At the ωB97M-V/SMD//B3LYP-D4 level, the intermediate in the aqueous cleavage of the B-O bond of B(OH)2-OSi(OH)3 (a cluster model of borosilicate glass) by F⁻ (no further explicit waters, etchant at 1 mol/L, associative path; at this point: adduct) shows a Wiberg bond index of the B–O bond to the leaving group of 0.74, an intrinsic atomic orbital (IAO) charge on the B center of 0.94 e, a q_IAO(leaving O) of -0.94 e and a B-F Wiberg bond order (new bond) of 0.67.